First-principles data

Task: estimate the HSE06 on r2SCAN geometries result for an In atom (bonded to 5 O; to 6 O without the defect; 2.48 Å from the defect) at an O vacancy (charge +2; the missing O was bonded to 1 In, 1 Ga and 1 Zn; nearest metals Zn at 2.0 Å, Ga at 2.3 Å, In at 2.5 Å, Ga at 3.1 Å and Ga at 3.3 Å) in amorphous InGaZnO4 (remark: such values missed their lab check, which had only other elements; a learned potential made the glass).
Answer: ¹¹⁵In NMR quadrupolar coupling parameter C_Q 353 MHz

Q: What does rev-vdW-DF2//r2SCAN+rVV10 give for the reaction BH3(g) + H* → BH2* + H2(g) (exchange with a surface group; the two bonds swap partners) at a surface Si atom on H-terminated Si(001)-(2×1) under −3.0% in-plane strain (2.22 nm² simulation cell) (remark: not checked against measurements; other bonds change too)?
A: The reaction energy with both reactants and products at infinite separation is -0.23 eV.